* tetragonal diplatinum silicide (I4/mmm), cleavage on the (110) plane, 5.58 Å × 5.96 Å simulation cell, separated along a stepped cut: PBEsol on rescaled r2SCAN geometries (remark: not checked against measurements) Griffith work of fracture after relaxation (both fracture surfaces together, lowest-energy structure identified by r2SCAN) 3.73 J m⁻²
* cubic molybdenum (Im-3m), cleavage through a sheet of Cr on Mo sites in the (100) plane, 2.52 Cr atoms/nm² (1 per 4 primitive surface cells), charge-neutral supercell, cleaved between atomic layers 1.58 Å apart: DFT-r2SCAN (remark: not checked against measurements; r2SCAN probably overstates the clean faces' magnetism) relaxed work of separation W_sep (both surfaces combined) 6.41 J m⁻²
* cubic lead (Fm-3m), cleavage on the (111) plane, bulk interplanar distance at the cut d = 2.88 Å: DFT-r2SCAN (remark: not checked against measurements) relaxed work of separation W_sep in the 1×1 surface cell (both surfaces combined) 0.588 J m⁻², ideal work of separation W_sep to create two unrelaxed surfaces 0.662 J m⁻², maximum traction under rigid separation 3.95 GPa, separation δ at maximum traction 0.65 Å, unrelaxed work of separation per bond broken 0.15 eV
* cubic cadmium selenide (F-43m), cleavage on the (111) plane, cleaved along a stepped path, lateral cell parameters 8.67 Å, 8.67 Å and 60°: DFT-r2SCAN (remark: not checked against measurements; may depend on the slab's thickness) Griffith work of fracture after relaxation (both fracture surfaces together, lowest-energy structure identified by r2SCAN) 0.958 J m⁻²
* tetragonal zirconium trialuminide (I4/mmm), cleavage on the (110) plane, D0₂₃-type, split-plane cleavage (one plane shared between both sides), Al termination on both faces: RPBE on rescaled r2SCAN geometries (remark: not checked against measurements) relaxed work of separation W_sep in the 1×1 surface cell (both surfaces combined) 2.80 J m⁻²
* orthorhombic Rh2Si (Pnma), cleavage on the (001) plane, Co2Si prototype, lattice parameters b < a < c, cut across a 0.80 Å interplanar gap, each side ending in Rh: RPBE on rescaled r2SCAN geometries (remark: not checked against measurements; may be of another magnetic state) relaxed work of separation W_sep in the 1×1 surface cell (both surfaces combined) 3.67 J m⁻², ideal work of separation W_sep to create two unrelaxed surfaces 3.92 J m⁻², peak cohesive stress in unrelaxed cleavage, approximated by the stress at r2SCAN's peak-stress opening 25.7 GPa
* hexagonal zinc sulfide (P6_3mc), cleavage on the (0001) plane, wurtzite-type, stepped fracture surface in a 7.62 Å × 7.62 Å cell with 60° between the cell vectors: DFT-r2SCAN (remark: not checked against measurements; may depend on the slab's thickness) Griffith work of fracture after relaxation (both fracture surfaces together, lowest-energy structure identified by r2SCAN) 1.533 J m⁻²
* tetragonal copper dialuminide (I4/mcm), cleavage on the (110) plane, C16 structure, cut between atomic planes 1.35 Å apart, with 1 Al per cell outermost on one side and 2 Al per cell on the other: DFT-r2SCAN (remark: not checked against measurements) relaxed work of separation W_sep in the 1×1 surface cell (both surfaces combined) 2.42 J m⁻², ideal work of separation W_sep to create two unrelaxed surfaces 2.52 J m⁻², maximum traction under rigid separation 17.0 GPa, separation δ at maximum traction 0.52 Å, unrelaxed work of separation per bond broken 0.36 eV